{"compound": "zinc-blende GaP", "space_group": "F-43m", "system": "W on Ga's site, charge +1, spin 1, about Td symmetry, nucleus: Ga with 4 P at 2.35 to 2.40 Å, 3.89 Å from the atom with the most spin, mean of 12 alike", "method": "HSE06", "remark": "the isotropic part lacks core polarization", "Fermi contact term for ⁶⁹Ga [MHz]": 56.7, "anisotropic part (A∥ − a_iso)/2 of the ⁶⁹Ga hyperfine interaction [MHz]": 3.75}